DFT results

amorphous InGaZnO4 with a low mass density of 5.53 g cm⁻³, nearest metal to an H on metal at an O vacancy holding one H (charge +1); LAK on r2SCAN geometries (remark: such values missed their lab check; a learned potential made the glass; some sites include a lasting rearrangement of the glass); maximum magnitude of C_Q(⁷¹Ga) over 14 such Ga sites 30.2 MHz; 1σ spread of the ⁷¹Ga NQCC (C_Q, absolute value) across 14 Ga-occupied sites 6.6 MHz; size of the quadrupole coupling C_Q of ⁷¹Ga (mean over the 11 sites where it's bonded to 3 O and 1 H) 17.4 MHz; size of the quadrupole coupling C_Q of ⁷¹Ga (mean over the 3 sites where it's bonded to 4 O and 1 H) 17.5 MHz
methylated amorphous SiO2 with 2.8 Si-CH3/nm² and 1.4 OH/nm² (model of SiOCH), (1,3-cyclohexadiene)(p-cymene)ruthenium adsorbed on a full inhibitor layer of bis(dimethylamino)dimethylsilane (bound by SiMe2(NMe2)2 + H* → SiC4H12N* + C2H7N; 0.7 per nm²), 1.45 nm² cell; HSE06-D3(BJ)//r2SCAN+rVV10 (remark: not checked against measurements; one patch of a glass that a learned potential made; the slab may have a lower form); molecular adsorption energy (negative if bound) -0.94 eV